Calculated properties

rhombohedral calcium nitride chloride (Ca2NCl) (R-3m, rhombohedral) (shear strain of +3% between the [1-100] and [11-20] directions) was studied in PET-OMat-S (machine-learned potential), where its strain-induced change in total energy equals 2.449 meV atom⁻¹ and its tangential stress equals 1.343 GPa.
Within PET-MAD-S 1.6 (machine-learned potential), rhombohedral Al3B4N7 (R3m, rhombohedral) (under uniaxial strain of +0.5% in the [11-20] direction) is found to have a strain-induced change in total energy of 0.248 meV atom⁻¹ and a uniaxial stress σ (positive in tension) of 2.050 GPa.